DFT results

| compound | space group | case | method | remark | result |
|---|---|---|---|---|---|
| ordered Ga0.2Al0.8As0.8Sb0.2 | Imm2 | - | HSE12 | - | computed direct gap Eg,dir 2.083 eV |
| CuIr2Nb | P4/mmm | - | LDA | - | volume 13.9 Å3/atom |
| Bi2InO8Tl | C2/m | - | HSE06 | - | ΔEf -0.67 eV atom⁻¹ |
| Al2Cu2IrPtTa2 | P-4m2 | - | r2SCAN | - | mean density of states in a window of roughly ±0.2 eV centred on EF 0.373 states/eV per atom |
| Ni5Ti | Cmmm | - | MEAM (force field) | - | bulk modulus B 164 GPa |
| Co4GaY | F-43m | -3% uniaxial strain along [001] | PBEsol | without LO-TO splitting | highest-frequency Γ mode without LO–TO splitting 324 1/cm |
| Al4As2NP | P-42m | - | LDA | - | bulk modulus B 96 GPa |
| H3Li2Rb | Immm | - | r²SCAN+D4 | - | mh* (harmonic average over directions) 0.510 m_0 |
| AsAuSr2 | R3m | - | r2SCAN | - | conduction-band effective mass 0.42 m_0 |
| Bi2CaIn | C2/m | - | vdW-DF-cx | - | volume 29.3 Å3/atom |
| AgAu3Bi2 | I4/mmm | - | PBEsol | - | mean density of states in a window of roughly ±0.2 eV centred on EF 0.419 states/eV per atom; elastic stiffness coefficient c11 105.0 GPa; elastic stiffness coefficient c12 105.7 GPa; elastic stiffness coefficient c13 40.24 GPa; elastic stiffness coefficient c33 186.3 GPa; elastic stiffness coefficient c44 -7.97 GPa |
| AgO2Y | P63/mmc | at 16 GPa | mBJ | - | computed direct gap Eg,dir 3.890 eV |